Zr2FeCo (P4/mmm)
functional: rMS-RPBEl
remark: doubtful: it includes the strain energy of another functional's geometry
formation energy: -0.29 eV/atom

Mg3YLu2Rh2Au (Amm2)
functional: PET-OMat-S (machine-learned potential)
formation energy: -0.67 eV/atom

SmTi2AlN (P4/mmm)
functional: PBEsol
formation energy: -0.76 eV/atom

ordered Sr0.5Ca0.5N2 (C2)
functional: r2SCAN
formation energy: -0.61 eV/atom

SrTi2HfO6 (P4/mmm)
functional: r2SCAN+rVV10
remark: doubtful: it includes the strain energy of another functional's geometry
formation energy: -3.06 eV/atom

Sc2Rh4TlAl (P4/mmm)
functional: PBEsol
formation energy: -0.84 eV/atom

VW2S6 (Cm)
functional: rev-vdW-DF2
formation energy: -0.99 eV/atom

MoRh6Ga (P4/mmm)
functional: r2SCAN
formation energy: -0.33 eV/atom